Computed values

compound, symmetry, system, functional, remark, result
the gas-phase abstraction Pt(CH3)2(CO)2 + O → Pt(CH2)(CH3)(CO)2 + OH, -, -, PBE0-D3(BJ)//ωB97X-D3(BJ), the same calculation in ωB97M-V missed its lab check on transition metals' reaction enthalpies, reaction enthalpy at 298 K -28.4 kJ/mol
amorphous In-Ga mixed oxide with a molar In-to-Ga ratio of 1:2, -, "O atom (bonded to 1 In and 2 Ga; 2.49 Å from the defect) at interstitial H (charge -1; as H on metal; nearest metals In at 1.8 Å, Ga at 1.9 Å, Ga at 2.6 Å, In at 2.7 Å and Ga at 3.2 Å)", r2SCAN, such values missed their lab check; a learned potential made the glass; usually not the lowest form at this charge, quadrupole coupling C_Q of ¹⁷O 4.23 MHz; field-gradient asymmetry η 0.53
reactant complex of the gas-phase ligand exchange Ru(dmpd)2 + AlCl3 → Ru(dmpd)Cl + Al(dmpd)Cl2, -, "singlet; dmpd: 2,4-dimethylpentadienyl", ωB97X-D3(BJ), -, Ru-C distance (bond that the reaction breaks) 2.20 Å; Ru-C Mayer bond order (bond that the reaction breaks) 2.69; Al-Cl distance (bond that the reaction breaks) 2.15 Å; Al-Cl Mayer bond order (bond that the reaction breaks) 1.04; Ru-Cl distance (bond that the reaction forms) 3.85 Å; Ru-Cl Mayer bond order (bond that the reaction forms) 0.03
gaseous WF3Cl, -, name: chlorotrifluorotungsten, binary-encounter-Bethe (BEB) theory on G0W0 levels//ωB97X-D3(BJ), not checked against measurements; a ground state's spin is unsure, peak total electron-impact ionization cross section 11.1 Å²; electron energy at the peak of the ionization cross section 92 eV
adsorbed RhCl(CO)2 on Rh(211) with preadsorbed CH3 at 7.5 per nm², -, 1.07 nm² cell, rev-vdW-DF2, "this method missed its lab check on clean surfaces; the layer rearranges into a higher form than its reference, and a lower one may exist", adsorption energy (negative if bound) -1.98 eV
"otherwise uncovered Si0.5Ge0.5(001)-2×1, commensurate with the silicon lattice at −2.0% strain", -, "reaction SiHCl* → SiH* + Cl* (decomposition of an adsorbed fragment; the group's Cl moves to a surface Si atom that is two bonds from its site) bridging the two atoms of one dimer (Si and Si), 2.36 nm² cell", RPBE//r2SCAN+rVV10, not checked against measurements; one random arrangement of the alloy, reaction energy 0.05 eV
vapor-phase ligand metathesis of NbF5 with BBr3 giving NbBrF4 and BBr2F, -, -, r2SCAN-D4//ωB97X-D3(BJ), not checked against measurements, "activation enthalpy at 298 K (from separated reactants, singlet path) -0.6 kJ/mol"
"stepped Si(001)-(2×1) with rebonded SB steps, H-terminated except at the reaction site", -, "reaction SiH2CH3* + H* → SiH2* + CH4(g) (elimination from an adsorbed fragment; the group's CH3 leaves with the other site's H) at two neighbouring rebonded atoms at a step's foot (Si-SiH2CH3 and Si-H), 4.73 nm² cell", RPBE//r2SCAN+rVV10, not checked against measurements; other bonds change too; the path's product lies well above the lowest, reverse barrier (from the adsorbed products) 1.63 eV
amorphous In-Ga mixed oxide with a molar In-to-Ga ratio of 3:1, -, "Ga atom (with a share of the trapped electrons; neighbours O at 1.89, 1.91, 2.05 and 2.10 Å; nearest metal In at 3.05 Å; 1.62 Å from the defect) at an O vacancy (charge 0; the missing O was bonded to 3 In and 1 Ga; nearest metals Ga at 1.6 Å, In at 2.0 Å, In at 2.3 Å, In at 2.7 Å and Ga at 3.4 Å)", LAK on r2SCAN geometries, such values missed their lab check; a learned potential made the glass; it may ionize in a larger cell, quadrupole coupling C_Q of ⁷¹Ga -14.8 MHz; field-gradient asymmetry η 0.31
α-CaF2, -, "H at an interstitial site, charge +1, D2h symmetry, local vibrational mode: the 3rd highest of 3, a bend or wag of H across its bonds to F and F", PBEsol at r2SCAN's lattice, -, harmonic wavenumber 990 cm-1
monoclinic ZrO2, P21/c, "Co on Zr's site, charge +1, spin 2, about C1 symmetry, nucleus: O with 1 Co at 2.02 Å and 3 Zr at 2.17 to 2.51 Å, 2.02 Å from the atom with the most spin", HSE06, "a lower, rearranged state exists; the ground state is unsure", principal ¹⁷O hyperfine value (smallest in size) -1.70 MHz; principal ¹⁷O hyperfine value (middle in size) -4.35 MHz; principal ¹⁷O hyperfine value (largest in size) -7.92 MHz; core-polarization part of the isotropic ¹⁷O hyperfine coupling -0.52 MHz
dissociation of adsorbed CH3C(N)NC into adsorbed CH2C(N)NC and H on the Al/Ru-terminated RuAl(110) surface, -, -, harmonic transition-state theory on r2SCAN+rVV10//rev-vdW-DF2, the same calculation in rev-vdW-DF2 missed its lab check on barriers; the slab's lower magnetic state isn't used, "log10 of the forward rate constant in s⁻¹ (200 °C) 3.9; log10 of the forward rate constant in s⁻¹ (300 °C) 5.4; log10 of the forward rate constant in s⁻¹ (400 °C) 6.4; log10 of the backward rate constant in s⁻¹ (300 °C, per site at unit coverages) 5.5"